Simulation summary

Compound, Symmetry, System, Theory, Result
IrCoSi2, P21, -, GGA-PBEsol, shortest distance between two atoms 2.327 Å
delta-WN, "P-6m2, no. 187", "neutral N vacancy (V_N), 36-atom simulation cell, N-rich chemical potentials", GGA-PBEsol, defect formation energy 0.0 eV
wurtzite AlP(10-10), -, 10.0 Å thick film, optB88-vdW, ionization energy 5.9 eV
IrMn2Ge(110), "F-43m, no. 216", 6.2 Å thick film, r²SCAN, work function 4.7 eV